DFT results

Compound	Symmetry	Case	Theory	Remark	Result
Ta4V3Rh intermetallic	P4/mmm	point defect Mo_Ta, 1/16 substitution	DFT-HSE06	doubtful: it includes the strain energy of another functional's geometry	substitution energy 0.07 eV
MnNiCu2 intermetallic	I4/mmm	(1 0 0) face, film thickness 3.5 Å	DFT-HSE06	-	magnetic moment 1.37 μB/atom
V4CrFe3 intermetallic	P4/mmm	neutral point defect Vac_V (8-fold site), 32-atom supercell	DFT-PBEsol	-	D(E) averaged from about 0.4 eV below to about 0.4 eV above E_F 1.055 states/eV per atom; spin polarisation near the Fermi level 10.42 %; maximum site-projected spin moment 0.412 Bohr magnetons
PuAl4 intermetallic	Imma	-	PET-OMat-S (machine-learned potential)	not the ground state; without LO-TO splitting	ω_max(Γ) 361 cm-1
Cd1 Ga1 N1 O1	Pca21	point defect Pb_Ga, 1/8 substitution	DFT (LDA)	doubtful: it includes the strain energy of another functional's geometry	substitution energy 3.00 eV
titanium tin sulfide TiSnS4	P2221	neutral point defect V_Ti, 24-atom supercell	AM05	-	calculated largest E_g near the Fermi energy 0.534 eV; calculated occupied-unoccupied gap 0.534 eV
beryllium yttrium chromium sulfide BeY3CrS7	P63	neutral point defect Cu_i, 24-atom cell, chemical potentials of the pure elements	r2SCAN+rVV10	not the ground state; doubtful: it includes the strain energy of another functional's geometry	formation energy 0.75 eV
indium sulfide	Cm	-	TPSS	-	hole conductivity effective mass (directional harmonic mean) 0.918 m0